Computed values

With r2SCAN+rVV10 with HSE06 band edges, we obtain for Pt2Si(100) on top of SnF4(001) (remark: this method failed a lab check: a barrier's change between two metals on one substrate) a Schottky barrier height for electrons of 0.05 eV and a Schottky barrier height for holes of 5.50 eV.
Calculations on a Cd contact to AlGaN2(0001) with r2SCAN with HSE06 band edges (remark: this method failed its lab check) yield a Schottky barrier height for electrons of 1.40 eV and a Schottky barrier height for holes of 2.78 eV.
Calculations on P4/mmm NbRu(101) on Pm-3m SrTiO3(110) with r2SCAN+rVV10 with HSE06 band edges (remark: this method failed a lab check: a barrier's change between two metals on one substrate) yield a Schottky barrier height for electrons of 0.13 eV and a Schottky barrier height for holes of 3.20 eV.
With r2SCAN with HSE06 band edges, we obtain for a Ni contact to InGaP2(001) (remark: this method failed a lab check: a barrier's change between two contacts on one III–V crystal; this method failed a lab check: a barrier's change between two nitrides or other such compounds on Si or Ge) a Schottky barrier height for electrons of 0.78 eV and a Schottky barrier height for holes of 0.95 eV.
Calculations on a VNi2 contact to AlN(10-10) with r2SCAN with HSE06 band edges (remark: this method failed its lab check) yield a Schottky barrier height for electrons of 2.89 eV and a Schottky barrier height for holes of 2.72 eV.
Calculations on P-6m2 NbN(10-11) on Pnma Sb2Se3(100) with r2SCAN+rVV10 with HSE06 band edges (remark: this method failed a lab check: a barrier's change between two metals on one substrate) yield a Schottky barrier height for electrons of 0.11 eV and a Schottky barrier height for holes of 1.23 eV.
Calculations on a BaSi contact to α-Ga2O3(0001) with r2SCAN with HSE06 band edges (remark: this method failed its lab check) yield a Schottky barrier height for electrons of -0.04 eV and a Schottky barrier height for holes of 4.67 eV.
With r2SCAN+rVV10 with HSE06 band edges, we obtain for Mo(110) on top of tetragonal BaTiO3(100) (remark: this method failed a lab check: a barrier's change between two metals on one substrate) a Schottky barrier height for electrons of 0.20 eV and a Schottky barrier height for holes of 3.08 eV.
Calculations on Zr5Si3 on CdZnTe2(001) with r2SCAN with HSE06 band edges (remark: this method failed a lab check: a barrier's change between two contacts on one III–V crystal; this method failed a lab check: a barrier's change between two nitrides or other such compounds on Si or Ge) yield a Schottky barrier height for electrons of 0.74 eV and a Schottky barrier height for holes of 0.74 eV.
With r2SCAN+rVV10 with HSE06 band edges, we obtain for Cu(001) bonded to AlF3(10−10) (rhombohedral trifluoride type) a Schottky barrier height for electrons of 2.40 eV.
Calculations on Ti2GaN(10-10) on top of TiPtSn(110) with r2SCAN+rVV10 with HSE06 band edges (remark: this method failed a lab check: a barrier's change between two metals on one substrate) yield a Schottky barrier height for electrons of 0.79 eV and a Schottky barrier height for holes of 0.42 eV.
With r2SCAN with HSE06 band edges, we obtain for an ErAs contact to AlGaSb2(001) (remark: this method failed a lab check: a barrier's change between two contacts on one III–V crystal; this method failed a lab check: a barrier's change between two nitrides or other such compounds on Si or Ge; 4f levels left out) a Schottky barrier height for electrons of 0.24 eV and a Schottky barrier height for holes of 0.60 eV.
With r2SCAN with HSE06 band edges, we obtain for W on GaAs(001) (remark: this method failed a lab check: a barrier's change between two contacts on one III–V crystal; this method failed a lab check: a barrier's change between two nitrides or other such compounds on Si or Ge) a Schottky barrier height for electrons of 0.71 eV and a Schottky barrier height for holes of 0.51 eV. In experiments on W on GaAs, the Schottky barrier for electrons is 0.8 eV (n-type).
With r2SCAN+rVV10 with HSE06 band edges, we obtain for phosphorene monolayer/PtTe2 (remark: this method failed a lab check: a barrier's change between two contacts, against spectra) a Schottky barrier height for electrons of 0.533 eV and a Schottky barrier height for holes of 0.985 eV.
Calculations on LiTl(110) on top of AlSb(110) with r2SCAN+rVV10 with HSE06 band edges (remark: this method failed a lab check: a barrier's change between two metals on one substrate) yield a Schottky barrier height for electrons of 0.96 eV and a Schottky barrier height for holes of 0.59 eV.
With DFT-HSE06, we obtain for Si substituting for Ge at the Y3Ge5(0001)/Ge(111) interface (incorporated dose: 1.2x10^14 at/cm2) (remark: an idealized interface; the same calculation in r2SCAN failed its lab check) an electron Schottky barrier height of 0.11 eV and a p-type Schottky barrier height of 0.64 eV.